DFT results

r²SCAN+rVV10 with HSE06 band edges gives the point defect Li_{i} in PtS2 (platinum disulfide) in R-3m, #166 (remark: further charges may be stable) an unpaired electron count at charge +1 of 0.00 and an unpaired electron count at charge 0 of 1.